Computed values

[r2SCAN+rVV10] a free-standing (101) film of 8 cation layers cut from polar orthorhombic (Pca21) ZrO2, polar axis c, with 1 H2O taken up on each face and 1 × (H⁺ taken off on the positive face and H⁺ added on the negative face) per 37 Å² cell (remark: not checked against measurements; sensitive to the arrangement of H): vacuum level difference between the polar faces (positive minus negative) = -0.43 eV, ΔIP vs. bare film (bulk VBM reference, mean of both surfaces) = -0.34 eV
[r2SCAN on r2SCAN+rVV10 geometries] isolated slab with 8 metal-atom layers built from bulk ferroelectric Pca21 HfO2 in the (101) orientation, spontaneous polarization along c, positive termination gains 2 F⁻ and negative termination has 2 O swapped for F, both per 36 Å² (remark: not checked against measurements; it may have no barrier to the lower form; only metastable): vacuum level difference between the polar faces (positive minus negative) = 0.46 eV
[LDA on r2SCAN+rVV10 geometries] a free-standing (101) film of 8 cation layers cut from polar orthorhombic (Pca21) Hf0.5Zr0.5O2, polar axis c, Hf and Zr in alternate planes, with 1 H2O taken up on each face and 1 × (H⁺ taken off on the positive face and H⁺ added on the negative face) per 37 Å² cell (remark: not checked against measurements; sensitive to the arrangement of H): vacuum level difference between the polar faces (positive minus negative) = -0.24 eV